Calculated properties

compound	system	theory	remark	result
one Mn atom on free-standing graphene with a single C vacancy, at 4% biaxial tension	at the transition state for passing through	r2SCAN+rVV10	-	vertical distance from the sheet midplane 0.00 Å; atoms-in-molecules (AIM) charge on Mn 1.11 e; Hirshfeld magnetic moment of Mn 2.78 μ_B; total spin magnetic moment 3 μ_B; shortest Mn-C distance 1.77 Å; energy cost of deforming the sheet 0.40 eV
individual Ir atom on a substrate-free, vacancy-free h-BN single layer	where it lands	r2SCAN+rVV10	this method missed its lab check	vertical distance from the sheet midplane 1.94 Å
one Y atom on free-standing monolayer 1H-MoS2 with one Mo vacancy	at its deepest site	r2SCAN+rVV10	-	vertical distance from the sheet midplane 0.00 Å; atoms-in-molecules (AIM) charge on Y 1.80 e; Hirshfeld magnetic moment of Y 0.07 μ_B; total spin magnetic moment 1 μ_B; shortest Y-S distance 2.62 Å; shortest Y-Mo distance 3.29 Å
one Ar atom on free-standing monolayer h-BN with a four-atom hole (one N and its three neighbours) whose 6 rim atoms are replaced by O	in its physisorption well	r2SCAN+rVV10	-	distance d from the membrane midplane 2.33 Å; in-plane radial distance r from the defect center 0.01 Å; partial charge on Ar (Bader) 0.00 e; closest Ar···O contact distance between guest and sheet 3.45 Å; maximal single-atom displacement in the host sheet 0.03 Å; net magnetic moment 0.00 μ_B